Calculated properties

When an extra Y atom in fluorosilicate glass (SiOF) with 7% F (charge +1, mean over cells' lowest sites) is calculated with r²SCAN (remark: this method missed its lab check; the glass is a bond-switching model), the distance from Y to its nearest atom is 1.99 Å.